DFT results

## diamond-cubic Ge (Fd-3m), Co on Ge's site, at the measured lattice, charge -1, spin 1, about C3v symmetry, nucleus: Ge with 4 Ge at 2.45 to 2.47 Å, 3.97 Å from the atom with the most spin, mean of 3 alike
HSE06 results
remark: sensitive to the k-mesh; the isotropic part lacks core polarization
⁷³Ge A-tensor principal component with the smallest absolute value: -3.61 MHz
⁷³Ge principal hyperfine coupling constant of intermediate magnitude: -4.76 MHz
germanium-73 hyperfine interaction along the principal axis of strongest coupling: -5.31 MHz

## rutile germania (P4₂/mnm, No. 136), substitutional Cr impurity at the Ge site, charge +1, spin 1/2, about D2h symmetry, nucleus: Ge with 6 O at 1.86 to 1.90 Å, 2.89 Å from the atom with the most spin, mean of 2 alike
HSE06 results
remark: the isotropic part lacks core polarization
⁷³Ge A-tensor principal component with the smallest absolute value: -21.8 MHz
⁷³Ge principal hyperfine coupling constant of intermediate magnitude: -21.9 MHz
germanium-73 hyperfine interaction along the principal axis of strongest coupling: -24.2 MHz